Simulation summary

Cs2CuAuO4 in Amm2 by MACE-MPA-0+D3(BJ) (machine-learned potential) (remark: doubtful: it relaxed to a cell whose proportions differ from the given one's by over 8%) => shear modulus (VRH average) 14.18 GPa, VRH Young's modulus 37.29 GPa, Hill-averaged Poisson ratio 0.315, polycrystalline longitudinal sound velocity 3.119 km s⁻¹, transverse wave speed cT in a polycrystalline solid 1.622 km s⁻¹, Debye temperature derived from elastic moduli 190.8 K
CuIn2AsTe2 in I-4m2 by BEEF-vdW => shear modulus (VRH average) 19.45 GPa, VRH Young's modulus 50.35 GPa, elastic stiffness coefficient c11 71.17 GPa, elastic stiffness coefficient c12 19.06 GPa, elastic stiffness coefficient c13 32.30 GPa, elastic stiffness coefficient c33 57.54 GPa